1. amorphous Ga-Zn oxide (Ga:Zn = 5:1), O atom (bonded to 3 Ga; to 4 Ga without the defect; 2.45 Å from the defect) at an O vacancy (charge 0; the missing O was bonded to 3 Ga; nearest metals Ga at 1.4 Å, Ga at 1.6 Å, Ga at 2.0 Å, Ga at 2.8 Å and Zn at 3.1 Å): LAK on r²SCAN geometries (remark: such values missed their lab check; a learned potential made the glass) quadrupole coupling C_Q of ¹⁷O 4.49 MHz
2. amorphous In-Ga-O with In:Ga = 1:5, O atom (bonded to 3 Ga; 3.61 Å from the defect) at interstitial H (charge -1; as H on metal; nearest metals Ga at 1.7 Å, Ga at 1.8 Å, Ga at 2.7 Å, Ga at 3.2 Å and Ga at 3.2 Å): LAK on r²SCAN geometries (remark: such values missed their lab check; a learned potential made the glass; usually not the lowest form at this charge) quadrupole coupling C_Q of ¹⁷O 4.78 MHz
3. amorphous In-Ga-O with In:Ga = 2:1, O atom (bonded to 2 In and 1 Ga at 1.82 to 2.22 Å), defect-free, quenched sample 4: HSE06 on r²SCAN geometries (remark: such values missed their lab check; a learned potential made the glass; the sign means little, as η is near 1) quadrupole coupling C_Q of ¹⁷O -6.26 MHz
4. amorphous Ga-Zn oxide (Ga:Zn = 1:1), O atom (bonded to 2 Ga and 2 Zn; 3.10 Å from the defect) at an O vacancy (charge +2; the missing O was bonded to 1 Ga and 2 Zn; nearest metals Zn at 1.9 Å, Ga at 2.4 Å, Zn at 2.4 Å, Ga at 2.7 Å and Zn at 2.8 Å): LAK on r²SCAN geometries (remark: such values missed their lab check; a learned potential made the glass) quadrupole coupling C_Q of ¹⁷O -2.16 MHz